First-principles data

Task: estimate the HSE06 ΔSCF on r2SCAN+rVV10 geometries result for a Hf atom (in Br3Hf; bonded to 3 Br, and to 3 O of the surface) of the adsorbed product of the step O-H* + HfBr4 → O-HfBr3* + HBr on hydroxylated (-111) face of monoclinic-phase HfO2 bearing 2.3 terminal and 2.3 bridging OH groups per square nanometer (θ = 0.76 nm⁻²) (remark: its lab check passed, but had no case like this; its calibration, in a metal, may not carry over; the product may have lower forms; less sure for a transition metal in a compound).
Answer: Hf 4f7/2 core-level binding energy (CLBE, from the surface's pre-adsorption vacuum level, aligned to one measured peak) 21.86 eV